Simulation summary

InGaZnO4 (amorphous, low density, 4.75 g/cm³), O atom (bonded to 2 In and 1 Ga; 2.71 Å from the defect) at an O vacancy (charge 0; the missing O was bonded to 2 In and 1 Ga; nearest metals In at 1.5 Å, Ga at 1.9 Å, Zn at 3.0 Å, In at 3.1 Å and Ga at 3.4 Å); LAK on r2SCAN geometries (remark: such values missed their lab check; a learned potential made the glass; includes a lasting rearrangement of the glass); NQCC C_Q for ¹⁷O 3.42 MHz